DFT results

With r²SCAN+rVV10, we obtain for (Ga, Lu)-codoped w-AlN with Ga on 4.17% and Lu on 4.17% of cation sites (fully relaxed Al$_{44}$Ga$_{2}$Lu$_{2}$N$_{48}$ supercell, one special quasi-random structure) (remark: this method missed its lab check) an in-plane optical dielectric constant (perpendicular to c) of 4.35 and an ε$_{zz}$^∞ (z ∥ c) of 4.53.
With DFT (LDA), we obtain for (Mg, Si)-codoped w-Al$_{0.75}$Sc$_{0.25}$N with Mg on 4.17% and Si on 4.17% of cation sites (fully relaxed Al$_{32}$Sc$_{12}$Si$_{2}$Mg$_{2}$N$_{48}$ supercell, one special quasi-random structure) (remark: the same calculation in r2SCAN+rVV10 missed its lab check) an in-plane optical dielectric constant (perpendicular to c) of 5.15 and an ε$_{zz}$^∞ (z ∥ c) of 5.42.
With r²SCAN+rVV10, we obtain for wurtzite AlN with Mg on 8.33% of the cation sites and Zr on 8.33% of the cation sites ((0001) film at +1% biaxial strain, one quasi-random Al40Mg4Zr4N48 cell) (remark: this method missed its lab check) an in-plane optical dielectric constant (perpendicular to c) of 4.59 and an ε$_{zz}$^∞ (z ∥ c) of 4.83.
With DFT-PBEsol, we obtain for Ti-substituted wurtzite Al$_{0.67}$Sc$_{0.33}$N (cation-site fraction 6.25%) with compensating cation vacancies (cation-site fraction 2.08%) (fully relaxed Al$_{28}$Sc$_{16}$Ti$_{3}$N$_{48}$ supercell, one special quasi-random structure) (remark: the same calculation in r2SCAN+rVV10 missed its lab check) an in-plane optical dielectric constant (perpendicular to c) of 5.78 and an ε$_{zz}$^∞ (z ∥ c) of 6.22.
With r²SCAN+rVV10, we obtain for (Ca, Ti)-codoped w-GaN with Ca on 16.7% and Ti on 16.7% of cation sites ((0001) thin film under +2% biaxial strain, one quasirandom Ga$_{32}$Ca$_{8}$Ti$_{8}$N$_{48}$ supercell) (remark: this method missed its lab check) an in-plane optical dielectric constant (perpendicular to c) of 6.14 and an ε$_{zz}$^∞ (z ∥ c) of 6.21.
With DFT-r2SCAN, we obtain for wurtzite GaN with Zn on 16.7% of the cation sites and Si on 16.7% of the cation sites ((0001) film at 0% biaxial strain, one quasi-random Ga32Zn8Si8N48 cell) (remark: the same calculation in r2SCAN+rVV10 missed its lab check) an in-plane optical dielectric constant (perpendicular to c) of 5.29 and an ε$_{zz}$^∞ (z ∥ c) of 5.46.
With DFT-HSE06, we obtain for (Be, Sn)-codoped w-AlN with Be on 16.7% and Sn on 16.7% of cation sites (fully relaxed Al$_{32}$Be$_{8}$Sn$_{8}$N$_{48}$ supercell, one special quasi-random structure) (remark: the same calculation in r2SCAN+rVV10 missed its lab check) an in-plane optical dielectric constant (perpendicular to c) of 4.62 and an ε$_{zz}$^∞ (z ∥ c) of 4.82.
Calculations on wurtzite GaN with Ca on 8.33% of the cation sites and Zr on 8.33% of the cation sites ((0001) film at 0% biaxial strain, one quasi-random Ga40Ca4Zr4N48 cell) with r²SCAN+rVV10 (remark: this method missed its lab check) yield an in-plane optical dielectric constant (perpendicular to c) of 5.73 and an ε$_{zz}$^∞ (z ∥ c) of 5.90.